InBiS₂ (C2/c)
functional: r2SCAN+rVV10
unscreened Drude plasma energy: 4.59 eV
minimum Drude plasma frequency over polarization directions: 0.59 eV
ħω of the lowest plasmon: 16.61 eV
percentage of solar radiation absorbed by an opaque slab: 49 %
fraction of daylight transmitted by a 10-nm-thick film: 61 %
width of the energy range where the principal components of Re ε differ in sign: 1.64 eV

TiHg2Cd (P4/mmm)
functional: r²SCAN
unscreened Drude plasma energy: 5.49 eV
minimum Drude plasma frequency over polarization directions: 5.26 eV
ħω of the lowest plasmon: 11.29 eV
percentage of solar radiation absorbed by an opaque slab: 42 %
fraction of daylight transmitted by a 10-nm-thick film: 27 %
width of the energy range where the principal components of Re ε differ in sign: 0.00 eV

Sr2TaIr4Ge3 (P-4m2)
functional: r²SCAN
unscreened Drude plasma energy: 2.61 eV
minimum Drude plasma frequency over polarization directions: 1.09 eV
ħω of the lowest plasmon: 15.21 eV
percentage of solar radiation absorbed by an opaque slab: 51 %
fraction of daylight transmitted by a 10-nm-thick film: 36 %
width of the energy range where the principal components of Re ε differ in sign: 0.00 eV

AgY₆Te₃Se₂ (C2/m)
functional: r2SCAN+rVV10
unscreened Drude plasma energy: 2.43 eV
minimum Drude plasma frequency over polarization directions: 2.34 eV
ħω of the lowest plasmon: 15.44 eV
quasi-static Q_LSPR (−ε1/ε2) at 633 nm: 0.15
percentage of solar radiation absorbed by an opaque slab: 54 %
fraction of daylight transmitted by a 10-nm-thick film: 55 %

PtCrV₂N (P4/mmm)
functional: r²SCAN
unscreened Drude plasma energy: 4.08 eV
minimum Drude plasma frequency over polarization directions: 3.98 eV
ħω of the lowest plasmon: 11.87 eV
percentage of solar radiation absorbed by an opaque slab: 42 %
fraction of daylight transmitted by a 10-nm-thick film: 20 %
width of the energy range where the principal components of Re ε differ in sign: 0.00 eV

RuMn₂Cr (Fm3̄m)
functional: r²SCAN
unscreened Drude plasma energy: 2.60 eV
ħω of the lowest plasmon: 13.86 eV
percentage of solar radiation absorbed by an opaque slab: 45 %
fraction of daylight transmitted by a 10-nm-thick film: 26 %
mean ε2 over 800–2500 nm (interband only, no Drude term): 32

RuTaSrAs₂ (I4̄m2)
functional: r²SCAN
unscreened Drude plasma energy: 2.81 eV
minimum Drude plasma frequency over polarization directions: 1.20 eV
ħω of the lowest plasmon: 16.72 eV
percentage of solar radiation absorbed by an opaque slab: 55 %
fraction of daylight transmitted by a 10-nm-thick film: 36 %
width of the energy range where the principal components of Re ε differ in sign: 0.00 eV

AuNi₂Ti (Pmmn)
functional: r²SCAN
unscreened Drude plasma energy: 3.76 eV
minimum Drude plasma frequency over polarization directions: 3.05 eV
ħω of the lowest plasmon: 12.42 eV
percentage of solar radiation absorbed by an opaque slab: 41 %
fraction of daylight transmitted by a 10-nm-thick film: 15 %
width of the energy range where the principal components of Re ε differ in sign: 0.00 eV

RhMgSc₂ (Immm)
functional: r²SCAN
unscreened Drude plasma energy: 3.26 eV
minimum Drude plasma frequency over polarization directions: 2.95 eV
ħω of the lowest plasmon: 12.91 eV
percentage of solar radiation absorbed by an opaque slab: 45 %
fraction of daylight transmitted by a 10-nm-thick film: 28 %
width of the energy range where the principal components of Re ε differ in sign: 0.00 eV

Ca2AuGa12 (P4/mmm)
functional: r²SCAN
unscreened Drude plasma energy: 4.73 eV
minimum Drude plasma frequency over polarization directions: 2.01 eV
ħω of the lowest plasmon: 13.67 eV
percentage of solar radiation absorbed by an opaque slab: 36 %
fraction of daylight transmitted by a 10-nm-thick film: 14 %
width of the energy range where the principal components of Re ε differ in sign: 0.00 eV

La3PdPt3 (Imm2)
functional: r²SCAN
unscreened Drude plasma energy: 3.56 eV
minimum Drude plasma frequency over polarization directions: 3.33 eV
ħω of the lowest plasmon: 11.15 eV
percentage of solar radiation absorbed by an opaque slab: 49 %
fraction of daylight transmitted by a 10-nm-thick film: 26 %
width of the energy range where the principal components of Re ε differ in sign: 0.00 eV

BaSn2Sb2 (I4/mmm)
functional: r2SCAN+rVV10
unscreened Drude plasma energy: 4.98 eV
minimum Drude plasma frequency over polarization directions: 1.49 eV
ħω of the lowest plasmon: 11.78 eV
percentage of solar radiation absorbed by an opaque slab: 43 %
fraction of daylight transmitted by a 10-nm-thick film: 21 %
width of the energy range where the principal components of Re ε differ in sign: 0.15 eV